formula & space group & case & functional & remark & result \\
\hline
V2MoNi & P4/mmm & at p = 6 GPa & PET-OMat-S (machine-learned potential) & - & volume 13.0 Å³ per atom \\
GeSiO4 & P-421m & under biaxial strain of +1.6% in the (001) plane & rigid-ion Morse (force field) & - & ΔE vs. the undeformed cell 6.060 meV per atom; ⟨σ∥⟩ (tension positive) 6.554 GPa \\
Co2Te & Cmcm & - & rev-vdW-DF2 & - & E_f -0.03 eV per atom \\
V3Fe4 & I4/mmm & under biaxial strain of -2% in the (001) plane & DFT (PBEsol) & doubtful & net magnetic moment μ 0.84 Bohr magnetons per atom \\
XeC2O4F2 & C2/m & - & DFT (LDA) & - & me* 1.67 mₑ \\
hexagonal WC & P-6m2 & under biaxial strain of -1.5% in the (11-20) plane & MS-PBEl & - & near-Fermi-level density of states (DOS, window half-width ≈ 0.2 eV) 0.144 states/eV per atom; ΔE vs. the undeformed cell 13.15 meV per atom; ⟨σ∥⟩ (tension positive) -13.66 GPa \\
ThBi & P63/mmc & - & r2SCAN+SOC & - & lowest optical phonon frequency at Γ (imaginary shown as negative) 80.89 cm⁻¹ \\
VWSiC3 & P3m1 & - & PET-MAD-S 1.6 (machine-learned potential) & - & E_f 0.12 eV per atom \\
D019 Fe3Ga & - & under biaxial strain of -1.5% in the (0001) plane & DFT (PBEsol) & - & out-of-plane strain ε⊥ for the (0001) orientation 0.825 % \\
HfScIr2 & Pm-3m & - & MS-B86bl & doubtful: it includes the strain energy of another functional's geometry & E_f -0.95 eV per atom \\
Heusler ZrRu2Sn & - & - & DFT (LDA) & - & near-Fermi-level density of states (DOS, window half-width ≈ 0.2 eV) 0.115 states/eV per atom; Hill shear modulus 113.8 GPa; Young's modulus (Voigt–Reuss–Hill average) 291.8 GPa; elastic constant C11 372.9 GPa; elastic constant C12 148.8 GPa; elastic constant C44 114.9 GPa \\
MnAl6Sn2 & P-62m & - & hybrid DFT (HSE06) & - & near-Fermi-level density of states (DOS, window half-width ≈ 0.2 eV) 0.314 states/eV per atom; electron spin polarization in an energy window around EF -22.75 %; maximum spin magnetic moment on a single atom 2.812 Bohr magnetons \\
VRuCoCd & P4mm & - & hybrid DFT (HSE06) & doubtful: it includes the strain energy of another functional's geometry & E_f 0.02 eV per atom \\
RbMgAgTe2 & I-4m2 & - & DFT (PBEsol) & without LO-TO splitting & maximum zone-center phonon frequency (no LO-TO splitting) 256 cm⁻¹ \\
AgIn5 & I4/mcm & at p = 2 GPa & HSE12 & - & near-Fermi-level density of states (DOS, window half-width ≈ 0.4 eV) 0.291 states/eV per atom \\
YPd2Zn & Pmma & - & PBEsol+DMFT & - & largest lasting magnetic moment of any d shell in the paramagnetic regime 0.012 Bohr magnetons; instantaneous d-shell moment (maximum over sites) 0.638 Bohr magnetons; QP mass enhancement 1.003 \\
CH4As2O & P-421m & at 3 GPa & rVV10 & doubtful & me* 0.64 mₑ \\
Ta3Mo5 & Imm2 & under biaxial strain of +1% in the (100) plane & DFT (PBEsol) & - & volume 16.3 Å³ per atom \\
Pb3Se2Te & P31m & - & DFT (LDA) & - & theoretical minimum direct band gap 1.133 eV \\
Mn5Fe2Ni7 & P4/mmm & - & DFT (PBEsol) & - & volume 11.6 Å³ per atom \\
SnS2 & Fd-3m & at p = 2 GPa & MN15-L & - & hole effective mass (harmonic mean over directions) 0.819 mₑ \\
NbCoNi & Cmcm & - & hybrid DFT (HSE06) & - & near-Fermi-level density of states (DOS, window half-width ≈ 0.2 eV) 0.426 states/eV per atom; Hill shear modulus 89.90 GPa; Young's modulus (Voigt–Reuss–Hill average) 239.6 GPa; νH 0.333; isotropic aggregate VP 6.234 km s⁻¹; S-wave velocity of the polycrystalline material 3.123 km s⁻¹ \\
As2S2Te & I4/mmm & - & r2SCAN+rVV10 & - & near-Fermi-level density of states (DOS, window half-width ≈ 0.2 eV) 0.303 states/eV per atom \\
Mg2Zn3S2Te3 & R3m & uniaxial ε_[1-100] = -3%, ε⊥ = 0 & DFT (r2SCAN) & - & hole effective mass (harmonic mean over directions) 0.323 mₑ; ΔE vs. the undeformed cell 6.874 meV per atom; σ_uniaxial (tensile > 0) -2.741 GPa \\